Compound, Symmetry, Case, Theory, Result
Hf3Ti2B8N, P-6m2, -, r²SCAN, cell volume per atom 9.6 Å³/atom
tetragonal CuGaHg2S4, I-42m, -, HSE06, net magnetization 0.00 μ_B/atom
orthorhombic HgS3Zn2, Imm2, -, HSE06, cell volume per atom 21.7 Å³/atom
orthorhombic La2O8S2Ta3, Pnnm, -, HSE06, theoretical lowest direct bandgap 1.84 eV; theoretical Eg (with SOC) 1.81 eV
monoclinic Ir2S3Si, P21, -, HSE06, net magnetization 0.00 μ_B/atom
LiBe2AlS4, Pna21, -, Boltzmann equation in r²SCAN, "wave-like tunneling fraction of the lattice thermal conductivity at 300 K from the Boltzmann transport equation with r2SCAN 1.05 %; lattice thermal conductivity anisotropy ratio κ_max/κ_min at 300 K (BTE, r2SCAN) 1.37; lattice thermal conductivity along the least conductive direction at 300 K (r2SCAN) 21.1 W/m·K; mean relative phonon linewidth at 300 K (BTE, r2SCAN) 0.65 %; isotropic average of the lattice thermal conductivity tensor at 300 K (Boltzmann transport, r2SCAN meta-GGA) 25.86 W/m·K"
Ta5Se8, P63/mmc, -, r²SCAN+rVV10, K0 93 GPa
monoclinic B2F2O7P2, C2, -, r²SCAN, static dielectric constant 4.2
orthorhombic Al2Sb6Sr5, Pbam, "temperature: 300, bands: hse06, carriers: electrons, doping: 19", "AMSET without the carriers' screening of phonons (r²SCAN's bands fitted to HSE06's, with spin-orbit coupling)", n-type carrier mobility at 300 K computed with AMSET 88 cm2/V·s; AMSET electron mobility along the second-best axis at 300 K 120 cm2/V·s; Fröhlich scattering fraction for electrons in the impurity-free crystal at 300 K 93 %; polar optical phonon scattering rate of electrons in the pure crystal at 300 K 54.4 per ps; electron mobility at n = 10¹⁹ cm⁻³ and 300 K (AMSET) 67 cm2/V·s; electrical conductivity at an electron concentration of 10¹⁹ cm⁻³ and 300 K (AMSET) 107 S/cm
cubic La3Sn, Pm-3m, -, r²SCAN+rVV10, K0 44 GPa
cubic Cu12O16Si5, I23, -, HSE06, theoretical band gap Eg 3.15 eV
monoclinic SbSe2, C2/m, -, "HSE06, with r²SCAN's spin-orbit correction", theoretical photodiode band gap 1.11 eV